When orthorhombic Ta3NbO10 in Pmm2, #25 ((001) in-plane biaxial strain of +0.5%) is calculated with PBEsol, the hole mass (harmonic mean over directions) is 1.787 m_e. When tetragonal Pb2ZrTiO6 in I4/m, #87 is calculated with r2SCAN, the hole mass (harmonic mean over directions) is 0.684 m_e. When orthorhombic Si2GeO6 in C222, #21 ((010) in-plane biaxial strain of -1%) is calculated with r2SCAN (remark: doubtful), the hole mass (harmonic mean over directions) is 2.861 m_e. When tetragonal CuGaI4 in I-4, #82 ((001) in-plane biaxial strain of +1.5%) is calculated with GLLB-SC, the hole mass (harmonic mean over directions) is 0.699 m_e. When a freestanding sheet of BiSbTe3 is calculated with PBEsol (remark: doubtful), the hole mass (harmonic mean over directions) is 0.479 m_e. We ran PBEsol on KLaTi2O6 in Amm2 (on the lattice of KLaZr2O6) and found that its hole mass (harmonic mean over directions) is 1.429 m_e. We ran PBE on Pb2HfTiO6 in Pmm2 (-1.6% biaxial strain in the (001) plane) (remark: doubtful) and found that its hole mass (harmonic mean over directions) is 0.546 m_e. When rhombohedral LiAgTa2O6 in R3, #146 is calculated with PBE (remark: doubtful), the hole mass (harmonic mean over directions) is 2.030 m_e. We ran PBEsol on tetragonal Pb2AlSbO6 in P4/mmm, #123 and found that its hole mass (harmonic mean over directions) is 0.500 m_e. We ran LDA on rhombohedral ZrGeO4 in R-3m, #166 (sheared by +2.4% between the [1-100] and [0001] axes) (remark: doubtful) and found that its hole mass (harmonic mean over directions) is 2.381 m_e. When zinc-blende CuBr is calculated with PBE, the hole mass (harmonic mean over directions) is 0.445 m_e. Experiment gives it a hole mass of 1.4 m_e (weighted average). When orthorhombic Ge2N2O in Cmc21, #36 is calculated with PBEsol, the hole mass (harmonic mean over directions) is 1.469 m_e. We ran LDA on PbCdTe2 in R3m and found that its hole mass (harmonic mean over directions) is 0.344 m_e. When monoclinic Cs5RbI6 in P2/m, #10 is calculated with WC (remark: doubtful), the hole mass (harmonic mean over directions) is 0.858 m_e. When monoclinic ZrGeSi2O8 in P2/m, #10 ((100) in-plane biaxial strain of -2%) is calculated with r2SCAN, the hole mass (harmonic mean over directions) is 1.713 m_e. When rhombohedral LaAlO3 (+2.25% [11-20] uniaxial strain) is calculated with PBE (remark: doubtful), the hole mass (harmonic mean over directions) is 1.058 m_e. When gamma-TaNO is calculated with r2SCAN (remark: doubtful), the hole mass (harmonic mean over directions) is 1.144 m_e. When a sheet of CdI2 is calculated with PBEsol (remark: doubtful), the hole mass (harmonic mean over directions) is 0.700 m_e. We ran PBEsol+D3(BJ) on monoclinic Al3B5N8 in Cm, #8 (-2% [100] uniaxial strain) and found that its hole mass (harmonic mean over directions) is 0.745 m_e. When trigonal Sc5AlN6 in P31m, #157 is calculated with r2SCAN, the hole mass (harmonic mean over directions) is 0.390 m_e. When tetragonal K2TaNbO6 in P4/mmm, #123 is calculated with rSCAN (remark: doubtful), the hole mass (harmonic mean over directions) is 1.463 m_e. We ran PBE+D3(BJ)+SOC on monoclinic SnSiO4 in Pc, #7 and found that its hole mass (harmonic mean over directions) is 4.849 m_e. We ran PBE on rhombohedral InAlMgO4 in R3m, #160 (sheared by +4.5% between the [11-20] and [0001] axes) (remark: doubtful) and found that its hole mass (harmonic mean over directions) is 2.189 m_e. When orthorhombic KTiHf2O6 in Amm2, #38 is calculated with SCAN (remark: doubtful), the hole mass (harmonic mean over directions) is 7.679 m_e.